formula	symmetry	case	functional	remark	result
Os4Sr2GeP3	Amm2	at 12 GPa	rSCAN	-	density of states within about 0.2 eV of the Fermi energy 0.338 states/eV per atom
Pu2Rh2In	P4/mbm	-	DFT (LDA)	-	density of states within about 0.2 eV of the Fermi energy 2.819 states/eV per atom; spin polarization P close to the Fermi level 80.94 %; largest single-site spin moment (m_max) 4.570 μB
Zn2CuCdO4	P2/m	at 12 GPa	DFT-r2SCAN	-	density of states within about 0.2 eV of the Fermi energy 0.417 states/eV per atom
AuFe4Ti5	P4/mmm	-	DFT-HSE06	-	density of states within about 0.2 eV of the Fermi energy 0.372 states/eV per atom
Ca2AgGe2	C2/m	-	DFT (LDA)	-	density of states within about 0.2 eV of the Fermi energy 0.321 states/eV per atom
Al4HgCaGe2	R-3m	-	DFT-HSE06	-	density of states within about 0.2 eV of the Fermi energy 0.126 states/eV per atom
L12 Pt3Ti	Pm-3m	-	DFT-HSE06	doubtful	density of states within about 0.2 eV of the Fermi energy 0.215 states/eV per atom
Co4Ru5	I4/mmm	-	SOGGA	-	density of states within about 0.2 eV of the Fermi energy 1.210 states/eV per atom
Ga2Ag2ScSr	P-3m1	+2.25% uniaxial strain along [0001]	optB86b-vdW	-	density of states within about 0.2 eV of the Fermi energy 0.560 states/eV per atom; E_strain 2.497 meV/atom; uniaxial tensile stress (negative in compression) 1.794 GPa
LaHg2NaP2	P-3m1	-	AM05	-	density of states within about 0.2 eV of the Fermi energy 0.311 states/eV per atom
Ta3RhFe2Al3	P-62m	on the lattice of Hf3RhFe2Al3	DFT-HSE06	-	density of states within about 0.2 eV of the Fermi energy 0.242 states/eV per atom; spin polarization P close to the Fermi level 27.12 %; largest single-site spin moment (m_max) 2.898 μB
MAX-phase GaMo2C	-	+0.75% uniaxial strain along [11-20]	DFT-r2SCAN	-	density of states within about 0.2 eV of the Fermi energy 0.539 states/eV per atom; E_strain 0.338 meV/atom; uniaxial tensile stress (negative in compression) 1.396 GPa
CuAg	P4/mmm	-2% uniaxial strain along [100]	DFT-HSE06	doubtful: the k-mesh, or the interpolation on it, may be too coarse	density of states within about 0.2 eV of the Fermi energy 0.227 states/eV per atom
Pd6SbTe2	I4mm	at 10 GPa	DFT-r2SCAN	-	density of states within about 0.2 eV of the Fermi energy 0.522 states/eV per atom
Ga5N4Sb	R3m	+0.5% biaxial strain in the (0001) plane	vdW-DF-cx	-	density of states within about 0.2 eV of the Fermi energy 0.135 states/eV per atom
SnTaHfTe6	P3m1	+3% uniaxial strain along [1-100], other dimensions held	r2SCAN+D3(BJ)	-	density of states within about 0.2 eV of the Fermi energy 0.414 states/eV per atom; E_strain 6.369 meV/atom; uniaxial tensile stress (negative in compression) 2.212 GPa